CCSD(T)//ωB97X-D3(BJ) predicts that the gas-phase dissociative ionization e⁻ + CuH(vtms) → CuH + SiMe3(vinyl)⁺ + 2 e⁻ (vtms: vinyltrimethylsilane) (remark: not checked against measurements) has a thermodynamic threshold energy at 0 K of 10.72 eV.
ωB97M-V//ωB97X-D3(BJ) predicts that the gas-phase ion-pair formation e⁻ + SbCl2(OSiMe3) → SbCl(OSiMe3)⁺ + Cl⁻ + e⁻ (remark: not checked against measurements) has a thermodynamic threshold energy at 0 K of 7.39 eV.
B2GP-PLYP-D3(BJ)//ωB97X-D3(BJ) predicts that the gas-phase dissociative ionization e⁻ + W(CO)4(py) → W(CO)3(py)⁺ + CO + 2 e⁻ (py: pyridine) (remark: not checked against measurements) has a thermodynamic threshold energy at 0 K of 8.88 eV.
PBE0-D3(BJ)//ωB97X-D3(BJ) gives the gas-phase dissociative electron attachment e⁻ + Pt(MeCp)HMe2 → Pt(MeCp)Me2⁻ + H (remark: not checked against measurements) a thermodynamic threshold energy at 0 K of 1.27 eV.
ωB97M-V//ωB97X-D3(BJ) predicts that the gas-phase dissociative electron attachment e⁻ + ScCl2(OSiMe3) → ScCl2 + OSiMe3⁻ (remark: not checked against measurements; unsure, as CCSD(T) disagrees) has a thermodynamic threshold energy at 0 K of 2.86 eV.
CCSD(T)//ωB97X-D3(BJ) predicts that the gas-phase dissociative ionization e⁻ + SnMe3(NMe2) → SnMe3 + NMe2⁺ (rearranged) + 2 e⁻ (remark: not checked against measurements) has a thermodynamic threshold energy at 0 K of 8.56 eV.
B2GP-PLYP-D3(BJ)//ωB97X-D3(BJ) gives the gas-phase ion-pair formation e⁻ + V(OH)(OEt)3 → V(OH)(OEt)2⁺ + OEt⁻ + e⁻ (remark: not checked against measurements) a thermodynamic threshold energy at 0 K of 8.50 eV.
ωB97M-V//ωB97X-D3(BJ) gives the gas-phase dissociative ionization e⁻ + Mo(NMe2)3 → Mo(NMe2)2 + NMe2⁺ (rearranged) + 2 e⁻ (remark: not checked against measurements) a thermodynamic threshold energy at 0 K of 8.90 eV.
ωB97M-V//ωB97X-D3(BJ) gives the gas-phase dissociative electron attachment e⁻ + TaCl4(hfac) → TaCl4⁻ + hfac (hfac: hexafluoroacetylacetonato) (remark: not checked against measurements; a ground state's spin is unsure) a thermodynamic threshold energy at 0 K of 2.20 eV.
ωB97M-V//ωB97X-D3(BJ) predicts that the gas-phase dissociative electron attachment e⁻ + BMe2(NC4H8) → BMe(NC4H8)⁻ + CH3 (ligand: pyrrolidino) (remark: not checked against measurements) has a thermodynamic threshold energy at 0 K of 4.55 eV.
B2GP-PLYP-D3(BJ)//ωB97X-D3(BJ) gives the gas-phase ion-pair formation e⁻ + MnCp(CO)(PF3) → Mn(CO)(PF3)⁺ + Cp⁻ + e⁻ (remark: not checked against measurements; a ground state's spin is unsure; spin-contaminated) a thermodynamic threshold energy at 0 K of 8.60 eV.
CCSD(T)//ωB97X-D3(BJ) gives the gas-phase DI process e⁻ + B(NCO)3 → 2e⁻ + B(NCO)2⁺ + NCO (remark: not checked against measurements) a thermodynamic threshold energy at 0 K of 12.33 eV.
CCSD(T)//ωB97X-D3(BJ) predicts that the gas-phase dissociative electron attachment e⁻ + Si(NMe2)2(OH) → Si(NMe2)(OH) + NMe2⁻ (remark: not checked against measurements) has a thermodynamic threshold energy at 0 K of 1.37 eV.
ωB97M-V//ωB97X-D3(BJ) predicts that the gas-phase dissociative ionization e⁻ + Cr(CO)5(NCMe) → Cr(CO)5⁺ + MeCN + 2 e⁻ (NCMe: acetonitrile) (remark: not checked against measurements; far from the other functionals; the double hybrid and the other functionals disagree; a ground state's spin is unsure) has a thermodynamic threshold energy at 0 K of 8.66 eV.
r2SCAN-D4//ωB97X-D3(BJ) gives the gas-phase dissociative ionization e⁻ + MoCl(NCMe)2 → MoCl(NCMe)⁺ + MeCN + 2 e⁻ (NCMe: acetonitrile) (remark: not checked against measurements) a thermodynamic threshold energy at 0 K of 9.01 eV.
ωB97M-V//ωB97X-D3(BJ) gives the gas-phase ion-pair formation e⁻ + GaMe3(thf) → GaMe2(thf)⁺ + CH3⁻ + e⁻ (thf: tetrahydrofuran) (remark: not checked against measurements) a thermodynamic threshold energy at 0 K of 7.93 eV.
CCSD(T)//ωB97X-D3(BJ) predicts that the gas-phase ion-pair formation e⁻ + Se(NH2)(NEt2) → Se(NEt2)⁺ + NH2⁻ + e⁻ (remark: not checked against measurements) has a thermodynamic threshold energy at 0 K of 8.87 eV.
ωB97M-V//ωB97X-D3(BJ) predicts that the gas-phase ion-pair formation e⁻ + TeCl(OSiMe3) → Te(OSiMe3)⁺ + Cl⁻ + e⁻ (remark: not checked against measurements) has a thermodynamic threshold energy at 0 K of 7.03 eV.
ωB97M-V//ωB97X-D3(BJ) gives the gas-phase dissociative ionization e⁻ + W(CO)5(PMe3) → W(CO)4(PMe3) + CO⁺ + 2 e⁻ (remark: not checked against measurements) a thermodynamic threshold energy at 0 K of 16.15 eV.
CCSD(T)//ωB97X-D3(BJ) gives the gas-phase dissociative electron attachment e⁻ + BMe2Ph → BMePh + CH3⁻ (remark: not checked against measurements) a thermodynamic threshold energy at 0 K of 4.35 eV.
r2SCAN-D4//ωB97X-D3(BJ) predicts that the gas-phase ion-pair formation e⁻ + Cu(dmae)2 → Cu(dmae)⁻ + dmae⁺ (rearranged) + e⁻ (dmae: 2-dimethylaminoethoxo) (remark: not checked against measurements) has a thermodynamic threshold energy at 0 K of 8.19 eV.
B2GP-PLYP-D3(BJ)//ωB97X-D3(BJ) gives the gas-phase dissociative ionization e⁻ + V(NtBu)Cl3 → V(NtBu)Cl2⁺ + Cl + 2 e⁻ (remark: not checked against measurements) a thermodynamic threshold energy at 0 K of 12.03 eV.
r2SCAN-D4//ωB97X-D3(BJ) gives the gas-phase ion-pair formation e⁻ + MgCp(iPr) → Mg(iPr)⁺ + Cp⁻ + e⁻ (remark: not checked against measurements) a thermodynamic threshold energy at 0 K of 8.11 eV.
CCSD(T)//ωB97X-D3(BJ) predicts that the gas-phase dissociative electron attachment e⁻ + PMe2(tBu) → PMe2⁻ + tBu (remark: not checked against measurements) has a thermodynamic threshold energy at 0 K of 2.25 eV.
ωB97M-V//ωB97X-D3(BJ) gives the gas-phase dissociative ionization e⁻ + Zn(NMe2)2 → Zn(NMe2) + NMe2⁺ (rearranged) + 2 e⁻ (remark: not checked against measurements) a thermodynamic threshold energy at 0 K of 8.72 eV.
ωB97M-V//ωB97X-D3(BJ) gives the gas-phase dissociative electron attachment e⁻ + SbH(iPr)2 → Sb(iPr)2⁻ + H (remark: not checked against measurements) a thermodynamic threshold energy at 0 K of 1.75 eV.
PBE0-D3(BJ)//ωB97X-D3(BJ) predicts that the gas-phase dissociative electron attachment e⁻ + Cu(acac)(PMe3) → Cu(PMe3)⁻ (as loosely held pieces) + acac (acac: acetylacetonato) (remark: not checked against measurements) has a thermodynamic threshold energy at 0 K of 3.72 eV.
ωB97M-V//ωB97X-D3(BJ) gives the gas-phase dissociative electron attachment e⁻ + P(NH2)(OtBu)2 → P(OtBu)2 + NH2⁻ (remark: not checked against measurements) a thermodynamic threshold energy at 0 K of 2.97 eV.
CCSD(T)//ωB97X-D3(BJ) gives dissociative electron ionisation of an isolated MoCl6 molecule giving neutral MoCl5, Cl⁺ and 2 outgoing electrons (remark: not checked against measurements; some of this molecule's thresholds have a large triples correction) a thermodynamic threshold energy at 0 K of 14.17 eV.
CCSD(T)//ωB97X-D3(BJ) gives the gas-phase ion-pair formation e⁻ + VH(vinyl)3 → V(vinyl)3⁺ (rearranged) + H⁻ + e⁻ (remark: not checked against measurements; some of this molecule's thresholds have a large triples correction) a thermodynamic threshold energy at 0 K of 7.72 eV.
CCSD(T)//ωB97X-D3(BJ) gives the gas-phase dissociative electron attachment e⁻ + PCl2(NEt2) → PCl(NEt2)⁻ + Cl (remark: not checked against measurements) a thermodynamic threshold energy at 0 K of 2.18 eV.
CCSD(T)//ωB97X-D3(BJ) gives the gas-phase ion-pair formation e⁻ + Si(NMe2)(OH) → Si(OH)⁻ + NMe2⁺ (rearranged) + e⁻ (remark: not checked against measurements) a thermodynamic threshold energy at 0 K of 9.38 eV.